HSE gives a vacancy of O in anatase TiO2 [I41/amd] (in its lowest form at each charge) (remark: an unsure charge correction; not checked against measurements) a shift of the defect formation energy on +1.5% hydrostatic volume change, q = +2, Fermi level pinned at the valence band maximum of -185 meV, a change in defect formation energy at +2% biaxial strain in the (001) plane for charge state +2, with the Fermi level at the VBM of -193 meV and a formation energy at +1% strain under [100] uniaxial stress relative to the unstrained crystal, charge state +2, energetically most favourable orientation, Fermi level at the valence band maximum of -117 meV. HSE gives the nitrogen–fluorine complex (N_Si–F_i) in diamond cubic Si (global-minimum configuration found for each charge state) (remark: it may have changed its form) a change in defect formation energy at +1.5% volumetric strain under hydrostatic deformation, charge state 0 of 84 meV, a ΔE_f at -2% biaxial strain in the (001) plane, lowest-energy defect orientation, q = 0 of -264 meV, a ΔE_f at +2% biaxial strain in the (001) plane, lowest-energy defect orientation, q = 0 of 70 meV and a formation energy at +1% strain under [110] uniaxial stress relative to the unstrained crystal, charge state 0, energetically most favourable orientation of -101 meV. HSE predicts that Ta on Si's site in zinc-blende SiGe [F-43m] (an ordered alloy, in its lowest form at each charge) (remark: a charge isn't stable at this strain; not checked against measurements) has a shift of the defect formation energy on +1.5% hydrostatic volume change, q = +1, Fermi level pinned at the valence band maximum of 24 meV and a change in defect formation energy at +2% biaxial strain in the (001) plane, most favorable orientation, charge state +1, Fermi level at the VBM of 102 meV. HSE gives interstitial O in zinc-blende GaAs [F-43m] (in its lowest form at each charge) (remark: a charge isn't stable at this strain) a shift of the defect formation energy on +1.5% hydrostatic volume change, q = -2, Fermi level pinned at the valence band maximum of -54 meV, a change in defect formation energy at +2% biaxial strain in the (001) plane, most favorable orientation, charge state -2, Fermi level at the VBM of -357 meV and a formation energy at +1% strain under [110] uniaxial stress relative to the unstrained crystal, charge state -2, energetically most favourable orientation, Fermi level at the valence band maximum of -90 meV. HSE gives C on N's site next to interstitial O in β-Si3N4 [P63/m] (in its lowest form at each charge) (remark: the supercell may bias an open shell's anisotropy; a charge isn't stable at this strain; not checked against measurements) a change in defect formation energy at +1.5% volumetric strain under hydrostatic deformation, charge state 0 of -119 meV and a formation enthalpy change of the defect in charge state 0 with +2% equibiaxial strain in the (001) plane of -269 meV. HSE gives Ru on Ga's site in CuAu-I ordered InGaAs2 [P-4m2] (an ordered alloy, in its lowest form at each charge) (remark: a charge isn't stable at this strain; not checked against measurements) a change in defect formation energy at +1.5% volumetric strain under hydrostatic deformation, charge state 0 of 29 meV and a formation enthalpy change of the defect in charge state 0 with +2% equibiaxial strain in the (001) plane of -20 meV. HSE predicts that a nitrogen monovacancy in wurtzite GaN [P63mc, hexagonal] (global-minimum configuration found for each charge state) (remark: a charge isn't stable at this strain; not checked against measurements) has a change in defect formation energy at +1.5% volumetric strain under hydrostatic deformation, charge state 0 of 21 meV and a formation enthalpy change of the defect in charge state 0 with +2% equibiaxial strain in the (001) plane of 19 meV. HSE predicts that the nitrogen–hydrogen complex (N_P–H_i) in zinc-blende InP (global-minimum configuration found for each charge state) (remark: a charge isn't stable at this strain) has a change in defect formation energy at +1.5% volumetric strain under hydrostatic deformation, charge state 0 of 39 meV and a ΔE_f at +2% biaxial strain in the (001) plane, lowest-energy defect orientation, q = 0 of 35 meV.